Simulation summary

| crystal | space group | theory | result |
|---|---|---|---|
| anti-Ruddlesden-Popper Sr4Sb2O | I4/mmm | r2SCAN+rVV10 shifted to the HSE06 gap | calculated E_onset − E_g 0.16 eV; lowest photon energy with direct absorption coefficient α_dir ≥ 10 μm⁻¹ 2.40 eV; optical absorption coefficient for vertical transitions at a wavelength of 589 nm 4.9 per μm; ideal PCE at 0.5 μm absorber thickness (direct transitions only) 25.3 % |
| C12H8Cu2N4S3 | P2/c, no. 13 | HSE | calculated minimum direct energy gap 2.47 eV; calculated band gap in the presence of spin-orbit coupling 2.47 eV |